Simulation summary

MACE-MPA-0 (machine-learned potential) run on Ni3Sb (space group Pmmn) finished: formation energy = -0.15 eV/atom [experiment: formation enthalpy -75.3 kJ/mol (δ)]
DFT (PBEsol) run on HfZr2C3 (space group Immm) finished: formation energy = -0.96 eV/atom
DFT-LDA run on ordered In0.5Ga0.5Sb (space group P3m1, #156) (remark: doubtful: it includes the strain energy of another functional's geometry) finished: formation energy = -0.10 eV/atom
DFT-LDA run on ordered In0.75Ga0.25P0.25Sb0.25As0.5 (space group Pm, #6) finished: formation energy = -0.18 eV/atom
SevenNet-l3i5 (machine-learned potential) run on ordered InSe0.5S0.5 (space group P-3m1, #164), nanosheet, 1 layer (remark: doubtful: it includes the strain energy of another functional's geometry) finished: formation energy = -0.53 eV/atom
MACE-MPA-0 (machine-learned potential) run on ordered GaSe0.5S0.5 (space group R3m, #160), nanosheet, 1 layer (remark: doubtful: it includes the strain energy of another functional's geometry) finished: formation energy = -0.62 eV/atom
rev-vdW-DF2 run on ZrMoSe2Te2 (space group Pm) finished: formation energy = -0.65 eV/atom
RPBE run on Ta2WMo2 (space group Cm, #8) (remark: doubtful: it includes the strain energy of another functional's geometry) finished: formation energy = -0.08 eV/atom
r²SCAN+rVV10 run on MoSn2 (space group P6222) (remark: doubtful: it includes the strain energy of another functional's geometry) finished: formation energy = 0.16 eV/atom
r2SCAN meta-GGA run on MgCd2Zn2HgO6 (space group Cm, #8) (remark: doubtful: it includes the strain energy of another functional's geometry) finished: formation energy = -1.44 eV/atom
PBE+D3(BJ) run on VSnSe4 (space group P2/m, #10) finished: formation energy = -0.45 eV/atom
DFT (PBE) run on Ca6AuMg (space group C2/m, #12) finished: formation energy = -0.17 eV/atom
DFT (PBE) run on TiTaSiGe (space group Pmmn) finished: formation energy = -0.34 eV/atom
PET-MAD-S 1.6 (machine-learned potential) run on Pt3PdGe2Si2 (space group Pm) finished: formation energy = -0.55 eV/atom
DFT (PBEsol) run on Si2Ge (space group Pm, #6) finished: formation energy = 0.29 eV/atom
PET-OMat-S (machine-learned potential) run on HfSi2N4 (space group I-42d) finished: formation energy = -1.20 eV/atom
r2SCAN meta-GGA run on SnPbAl4O8 (space group Pm) finished: formation energy = -2.70 eV/atom
rev-vdW-DF2 run on L12 AgPt3 finished: formation energy = 0.05 eV/atom
DFT (PBEsol) run on Pb4SnSe4Te (space group R3m, #160) finished: formation energy = -0.49 eV/atom
DFT (PBEsol) run on ZrWTi2C4 (space group R-3m, #166) finished: formation energy = -0.68 eV/atom
DFT (PBEsol) run on ordered Ga0.4Al0.6As0.8Sb0.2 (space group R3m, #160) finished: formation energy = -0.29 eV/atom
DFT (PBEsol) run on Ga3PAs2 (space group Imm2, #44) finished: formation energy = -0.34 eV/atom
PET-MAD-S 1.6 (machine-learned potential) run on ordered In0.2Ga0.8P0.4Sb0.6 (space group Imm2, #44) finished: formation energy = -0.28 eV/atom
DFT (PBEsol) run on half-Heusler TiNiSn finished: formation energy = -0.59 eV/atom